Crystal & Space group & Method & Result & observed \\
\hline
LaAuGe & P-6m2 & DFT-r2SCAN & interband imaginary permittivity ε″ at 0.5 eV 14; interband imaginary permittivity ε″ at 0.75 eV 15; interband imaginary permittivity ε″ at 1 eV 26; interband imaginary permittivity ε″ at 1.25 eV 40; interband imaginary permittivity ε″ at 1.5 eV 21; interband imaginary permittivity ε″ at 2 eV 11 & - \\
Y2SnSe4 & C2/m & DFT-HSE06 & calculated VBM–CBM gap 1.23 eV & - \\
InZn & Pm-3m, #221 & DFT-r2SCAN & interband imaginary permittivity ε″ at 3 eV 0.98; interband imaginary permittivity ε″ at 5 eV 0.25 & - \\
CrSbS4 & C2/m & r2SCAN+rVV10 & m*_DOS,h 2.7 m₀; effective density of states at the valence band edge at room temperature 1.1e+20 cm^-3; energy offset ΔE to the next same-spin valence band 0.04 eV & - \\
CeBS3 & Pna2_1, #33 & DFT-r2SCAN & average net Bader charge per Ce atom 1.95 e; average net Bader charge per B atom 1.77 e; average net Bader charge per S atom -1.24 e & - \\
Cs3SrZn2F9 & P-3m1 & DFT-r2SCAN & ⟨V_Bader⟩(Cs) 30.1 Å3; ⟨V_Bader⟩(Sr) 16.1 Å3; ⟨V_Bader⟩(Zn) 8.9 Å3; ⟨V_Bader⟩(F) 14.1 Å3 & - \\
Cu2S & R-3m, #166 & DFT-r2SCAN & shear elastic modulus 11.6 GPa; elastic modulus (E) 30.0 GPa; Poisson's ratio σ 0.29; ρ 4.40 g/cm3; bulk modulus B 18.0 GPa; universal elastic anisotropy index 9.8 & Cu2S (chalcocite, monoclinic, P21/c): density = 5.7 g/cm³ \\
Zn5Ag5La2 & Pmmm, #47 & DFT-r2SCAN & number of 5d electrons per lanthanum atom in filled states 2.6; centre of gravity of the occupied La 5d states with respect to the Fermi energy -2.00 eV; number of 4f electrons per lanthanum atom in filled states 0.2; centre of gravity of the occupied La 4f states with respect to the Fermi energy -1.75 eV; number of 4d electrons per silver atom in filled states 9.8; centre of gravity of the occupied Ag 4d states with respect to the Fermi energy -5.08 eV & - \\
C24H16Cl4Cu2FeN8 & P-1, #2 & r2SCAN+rVV10 & calculated VBM–CBM gap 1.77 eV & - \\
YNi6Ge4 & P-6m2 & DFT-r2SCAN & volume-specific absorption cross-section σ_abs/V of a small sphere in H₂O (400–700 nm) 16 μm²/μm³; volume-specific absorption cross-section σ_abs/V of a small sphere in H₂O (700–1350 nm) 5.9 μm²/μm³ & - \\
MgCa3Te4 & Cmmm, #65 & r2SCAN+rVV10 & conduction-band effective mass 0.41 m₀ & - \\
Mg2ScCr3S8 & R-3m & DFT-r2SCAN & V/N 19.5 Å³ per atom & - \\
C12H10N4 & P21/c & r2SCAN+rVV10 & average net Bader charge per C atom 0.28 e; average net Bader charge per H atom 0.09 e; average net Bader charge per N atom -1.05 e & - \\
AlNi5Te2 & I4/mmm, #139 & r2SCAN+rVV10 & average net Bader charge per Ni atom -0.40 e; average net Bader charge per Al atom 2.04 e; average net Bader charge per Te atom -0.03 e & - \\
Hf2NaK3S6 & C2/m, #12 & DFT-r2SCAN & VB1–VB2 splitting 0.00 eV & - \\
InNi4Sb12 & Im-3, #204 & DFT-r2SCAN & ωp 3.81 eV; vF,rms 4.65 ×10⁵ m/s; product of resistivity and mean free path 17.0 ×10⁻¹⁶ Ω m² & - \\